DFT results

Formula	System	Method	Remark	Result
gas-phase oxidative addition of H$_2$ to Ir(acac)(CO)$_2$ to give IrH$_2$(acac)(CO)$_2$	acac: acetylacetonate	transition-state theory with Eckart tunneling on PBE0-D3(BJ)//ωB97X-D3(BJ)	the same calculation in ωB97M-V missed its lab check on rates; may be far slower at low pressure	log₁₀ of the rate coefficient in cm³ molecule⁻¹ s⁻¹ at 100 °C in the high-pressure limit -25.3; log₁₀ of the rate coefficient in cm³ molecule⁻¹ s⁻¹ at 200 °C in the high-pressure limit -22.4; log₁₀ of the rate coefficient in cm³ molecule⁻¹ s⁻¹ at 300 °C in the high-pressure limit -20.4; log₁₀ of the rate coefficient in cm³ molecule⁻¹ s⁻¹ at 400 °C in the high-pressure limit -19.1
Rh(CH2CHCH2)3 + (CH3)2NNH2 → Rh(CH3N(CH3)NH)(CH2CHCH2)2 + CH3CHCH2 (protonolysis, gas phase)	-	transition-state theory with Eckart tunneling on r2SCAN-D4//ωB97X-D3(BJ)	the same calculation in ωB97M-V missed its lab check on rates	log₁₀ of the rate coefficient in cm³ molecule⁻¹ s⁻¹ at 100 °C in the high-pressure limit -22.9; log₁₀ of the rate coefficient in cm³ molecule⁻¹ s⁻¹ at 200 °C in the high-pressure limit -21.6; log₁₀ of the rate coefficient in cm³ molecule⁻¹ s⁻¹ at 300 °C in the high-pressure limit -20.7; log₁₀ of the rate coefficient in cm³ molecule⁻¹ s⁻¹ at 400 °C in the high-pressure limit -20.1
the gas-phase ligand exchange HfCl4 + Si2H6 → HfHCl3 + SiH3SiH2Cl	-	transition-state theory with Eckart tunneling on ωB97M-V//ωB97X-D3(BJ)	not checked against measurements	log₁₀ of the rate coefficient in cm³ molecule⁻¹ s⁻¹ at 100 °C in the high-pressure limit -30.3; log₁₀ of the rate coefficient in cm³ molecule⁻¹ s⁻¹ at 200 °C in the high-pressure limit -27.0; log₁₀ of the rate coefficient in cm³ molecule⁻¹ s⁻¹ at 300 °C in the high-pressure limit -24.7; log₁₀ of the rate coefficient in cm³ molecule⁻¹ s⁻¹ at 400 °C in the high-pressure limit -23.2
gas-phase ligand exchange between SiH(CH$_3$)$_3$ and SiH$_2$Cl$_2$ to form SiHCl(CH$_3$)$_2$ and SiH$_2$ClCH$_3$	-	transition-state theory with Eckart tunneling on PBE0-D3(BJ)//ωB97X-D3(BJ)	not checked against measurements	log₁₀ of the rate coefficient in cm³ molecule⁻¹ s⁻¹ at 100 °C in the high-pressure limit -45.2; log₁₀ of the rate coefficient in cm³ molecule⁻¹ s⁻¹ at 200 °C in the high-pressure limit -38.8; log₁₀ of the rate coefficient in cm³ molecule⁻¹ s⁻¹ at 300 °C in the high-pressure limit -34.7; log₁₀ of the rate coefficient in cm³ molecule⁻¹ s⁻¹ at 400 °C in the high-pressure limit -31.7
metathesis reaction RuF5 + SiH2Cl2 → RuClF4 + SiH2ClF in the gas phase	-	transition-state theory with Eckart tunneling on ωB97M-V//ωB97X-D3(BJ)	not checked against measurements; overstated, as the saddle lies below the reactants	log₁₀ of the rate coefficient in cm³ molecule⁻¹ s⁻¹ at 100 °C in the high-pressure limit -9.6; log₁₀ of the rate coefficient in cm³ molecule⁻¹ s⁻¹ at 200 °C in the high-pressure limit -9.7; log₁₀ of the rate coefficient in cm³ molecule⁻¹ s⁻¹ at 300 °C in the high-pressure limit -10.3; log₁₀ of the rate coefficient in cm³ molecule⁻¹ s⁻¹ at 400 °C in the high-pressure limit -10.9
reaction Ga(CH$_3$)$_3$(g) + SiH$_4$(g) → Ga(SiH$_3$)(CH$_3$)$_2$(g) + CH$_4$(g)	-	transition-state theory with Eckart tunneling on ωB97M-V//ωB97X-D3(BJ)	not checked against measurements	log₁₀ of the rate coefficient in cm³ molecule⁻¹ s⁻¹ at 100 °C in the high-pressure limit -33.7; log₁₀ of the rate coefficient in cm³ molecule⁻¹ s⁻¹ at 200 °C in the high-pressure limit -29.3; log₁₀ of the rate coefficient in cm³ molecule⁻¹ s⁻¹ at 300 °C in the high-pressure limit -26.4; log₁₀ of the rate coefficient in cm³ molecule⁻¹ s⁻¹ at 400 °C in the high-pressure limit -24.3
gas-phase reaction CH3CH2SH + SiCl(OSiH3)3 → HCl + Si(OSiH3)3(SCH2CH3)	second reactant: a molecular model of a chloride; surface modeled: silica	transition-state theory with Eckart tunneling on ωB97M-V//ωB97X-D3(BJ)	not checked against measurements	log₁₀ of the rate coefficient in cm³ molecule⁻¹ s⁻¹ at 100 °C in the high-pressure limit -32.5; log₁₀ of the rate coefficient in cm³ molecule⁻¹ s⁻¹ at 200 °C in the high-pressure limit -29.2; log₁₀ of the rate coefficient in cm³ molecule⁻¹ s⁻¹ at 300 °C in the high-pressure limit -27.1; log₁₀ of the rate coefficient in cm³ molecule⁻¹ s⁻¹ at 400 °C in the high-pressure limit -25.5
gas-phase reaction Al(CH3)3 + SiF(OH)(OSiH3)2 → Al(OSiF(OSiH3)2)(CH3)2 + CH4	second reactant: a molecular model of a silanol beside a fluoride; surface modeled: silica	transition-state theory with Eckart tunneling on r2SCAN-D4//ωB97X-D3(BJ)	not checked against measurements; overstated, as the saddle lies below the reactants	log₁₀ of the rate coefficient in cm³ molecule⁻¹ s⁻¹ at 100 °C in the high-pressure limit -11.1; log₁₀ of the rate coefficient in cm³ molecule⁻¹ s⁻¹ at 200 °C in the high-pressure limit -12.2; log₁₀ of the rate coefficient in cm³ molecule⁻¹ s⁻¹ at 300 °C in the high-pressure limit -12.9; log₁₀ of the rate coefficient in cm³ molecule⁻¹ s⁻¹ at 400 °C in the high-pressure limit -13.3
gas-phase addition of H$_2$O to MoOCl$_4$ to form Mo(OH)$_2$Cl$_4$	-	transition-state theory with Eckart tunneling on CCSD(T)//ωB97X-D3(BJ)	not checked against measurements; may be far slower at low pressure; its basis overbinds saddles with such heavy atoms, so the barrier is probably too low	log₁₀ of the rate coefficient in cm³ molecule⁻¹ s⁻¹ at 100 °C in the high-pressure limit -31.3; log₁₀ of the rate coefficient in cm³ molecule⁻¹ s⁻¹ at 200 °C in the high-pressure limit -27.6; log₁₀ of the rate coefficient in cm³ molecule⁻¹ s⁻¹ at 300 °C in the high-pressure limit -25.1; log₁₀ of the rate coefficient in cm³ molecule⁻¹ s⁻¹ at 400 °C in the high-pressure limit -23.3
gas-phase silylation Ru(C2H5)Cp(CO)2 + SiH4 → Ru(SiH3)Cp(CO)2 + C2H6	-	transition-state theory with Eckart tunneling on PW6B95-D3(BJ)//ωB97X-D3(BJ)	not checked against measurements; part of the path wasn't followed, so the barrier may be higher	log₁₀ of the rate coefficient in cm³ molecule⁻¹ s⁻¹ at 100 °C in the high-pressure limit -35.0; log₁₀ of the rate coefficient in cm³ molecule⁻¹ s⁻¹ at 200 °C in the high-pressure limit -30.3; log₁₀ of the rate coefficient in cm³ molecule⁻¹ s⁻¹ at 300 °C in the high-pressure limit -27.3; log₁₀ of the rate coefficient in cm³ molecule⁻¹ s⁻¹ at 400 °C in the high-pressure limit -25.1
gas-phase silylation Ir(C2H4)2Cp + SiH4 → Ir(C2H4)2(SiH3) + CpH	-	transition-state theory with Eckart tunneling on r2SCAN-D4//ωB97X-D3(BJ)	not checked against measurements	log₁₀ of the rate coefficient in cm³ molecule⁻¹ s⁻¹ at 100 °C in the high-pressure limit -27.2; log₁₀ of the rate coefficient in cm³ molecule⁻¹ s⁻¹ at 200 °C in the high-pressure limit -24.3; log₁₀ of the rate coefficient in cm³ molecule⁻¹ s⁻¹ at 300 °C in the high-pressure limit -22.4; log₁₀ of the rate coefficient in cm³ molecule⁻¹ s⁻¹ at 400 °C in the high-pressure limit -21.0
gas-phase reaction CoCp(CO) + Si(NH2)(OSiH3)3 → CoH(NHSi(OSiH3)3)Cp(CO)	second reactant: a molecular model of an amino group on oxide; surface modeled: silicon oxynitride	transition-state theory with Eckart tunneling on PBE0-D3(BJ)//ωB97X-D3(BJ)	not checked against measurements; needs a change of spin, so may be far slower	log10(k$_∞$/cm³ molecule⁻¹ s⁻¹) at 100 °C on the singlet surface -29.0; log10(k$_∞$/cm³ molecule⁻¹ s⁻¹) at 200 °C on the singlet surface -26.7; log10(k$_∞$/cm³ molecule⁻¹ s⁻¹) at 300 °C on the singlet surface -25.2; log10(k$_∞$/cm³ molecule⁻¹ s⁻¹) at 400 °C on the singlet surface -24.1